Computed values

| Compound | Case | Method | Remark | Result |
|---|---|---|---|---|
| gas-phase reaction Si(nPr)(OMe)3 + H2O → Si(nPr)(OH)(OMe)2 + MeOH | - | PBE0-D3(BJ) | not checked against measurements | reaction enthalpy at 298 K 0.6 kJ/mol; reaction entropy at 298 K and 1 bar 15 J/(mol K) |
| the gas-phase reaction Ru(acac)3 → Ru(acac)2 + acac | acac: acetylacetonate | rev-vdW-DF2//PBE0-D3(BJ) | not checked against measurements | reaction enthalpy at 298 K 336.6 kJ/mol |
| gas-phase reaction MoO2Br2 + Si(NH2)3 → MoO2Br + SiBr(NH2)3 | second reactant: a molecular model of a K centre, which is a threefold Si with an unpaired electron; surface modeled: silicon nitride | CCSD(T)//ωB97X-D3(BJ) | not checked against measurements; the pair has a much lower bound form, so the molecule may stay on the site instead | reaction enthalpy at 298 K -80.2 kJ/mol |
| gas-phase reaction GeH3(vinyl) → GeH2 + C2H4 | - | r2SCAN-D4//PBE0-D3(BJ) | not checked against measurements | reaction enthalpy at 298 K 151.6 kJ/mol |
| the gas-phase protolysis Zn(CH3)2 + CH3OH → Zn(CH3O)(CH3) + CH4 | - | PBE0-D3(BJ)//ωB97X-D3(BJ) | - | reaction enthalpy at 298 K -55.5 kJ/mol |
| gas-phase reaction EtCpH → cyclo[C(CHCH3)CHCHCHCH] + H2 | EtCpH: 1-ethylcyclopentadiene | CCSD(T)//PBE0-D3(BJ) | not checked against measurements | reaction enthalpy at 298 K 103.3 kJ/mol |
| metathesis reaction Al(CH3)2Cl + SiH2Cl2 → Al(CH3)Cl2 + SiH2ClCH3 in the gas phase | - | r2SCAN-D4//ωB97X-D3(BJ) | not checked against measurements | reaction enthalpy at 298 K -70.7 kJ/mol |
| gas-phase reaction AlMeCl2 + NH3 → AlCl2(NH2) + CH4 | - | CCSD(T)//PBE0-D3(BJ) | not checked against measurements | reaction enthalpy at 298 K -90.4 kJ/mol |
| the gas-phase protolysis MoO2F2 + N2H4 → MoO2(NH2NH)F + HF | - | r2SCAN-D4//ωB97X-D3(BJ) | the same calculation in ωB97M-V missed its lab check on transition metals' reaction enthalpies | reaction enthalpy at 298 K 19.3 kJ/mol |
| gas-phase reaction SiF3(NHEt) → SiHF3 + HN=CHMe | - | ωB97M-V//PBE0-D3(BJ) | not checked against measurements | reaction enthalpy at 298 K 165.7 kJ/mol; Gibbs energy of reaction at 298 K and 1 bar 120 kJ/mol; Gibbs energy of reaction at 500 K and 1 bar 88 kJ/mol; Gibbs energy of reaction at 700 K and 1 bar 55 kJ/mol |
| gas-phase insertion WH2Cp2 + SiCl2 → WH(SiHCl2)Cp2 | - | PW6B95-D3(BJ)//ωB97X-D3(BJ) | the same calculation in ωB97M-V missed its lab check on transition metals' reaction enthalpies | reaction enthalpy at 298 K -214.5 kJ/mol |
| the gas-phase reaction SiCl3OCH(CH3)2 → SiCl3OC(CH3)2 + H | - | ωB97M-V//PBE0-D3(BJ) | not checked against measurements | reaction enthalpy at 298 K 400.5 kJ/mol |